Formula & Space group & Method & Result \\
\hline
AuCTaTi & R3m, rhombohedral & r2SCAN+rVV10 & resistivity–mean free path product in the basal plane 24.41 10⁻¹⁶ Ω m²; ρ$_{0λ}$ along c 65.37 10⁻¹⁶ Ω m² \\
V2GaC & R3m & r²SCAN & resistivity–mean free path product in the basal plane 9.173 10⁻¹⁶ Ω m²; ρ$_{0λ}$ along c 35.90 10⁻¹⁶ Ω m² \\
Nb$_{2}$ZnZr$_{2}$ & I4/mmm, tetragonal & PBEsol & resistivity–mean free path product in the basal plane 6.937 10⁻¹⁶ Ω m²; ρ$_{0λ}$ along c 20.81 10⁻¹⁶ Ω m²; Hill-averaged Poisson ratio 0.345; v$_{L}$ (polycrystal) 4.932 km s⁻¹; polycrystalline transverse sound velocity 2.398 km s⁻¹; Debye characteristic temperature from elastic data 302.8 K \\
hcp cadmium & - & r²SCAN & resistivity–mean free path product in the basal plane 12.42 10⁻¹⁶ Ω m²; ρ$_{0λ}$ along c 12.46 10⁻¹⁶ Ω m² \\